Calculations on Hf0.5Zr0.5O2 (polar orthorhombic Pca2₁) doped with Y on 6.25% of the cation sublattice and charge-balanced by vacancies on 1.56% of O sites ((001) layer biaxially strained by -2%, one Hf15Zr15Y2O63 quasirandom cell, no configurational averaging) with r²SCAN+rVV10 yield an effective coordination number of O of 3.4 and a mean bond length of O of 2.124 Å.

Calculations on polar orthorhombic (Pca21) ZrO2 with Y on 6.25% of the cation sites and Ta on 6.25% of the cation sites (clamped to the polar phase's (001) plane at 0% biaxial strain, in its own lowest orientation, one quasi-random Zr28Y2Ta2O64 cell) with r²SCAN+rVV10 yield an effective coordination number of O of 3.4 and a mean bond length of O of 2.141 Å.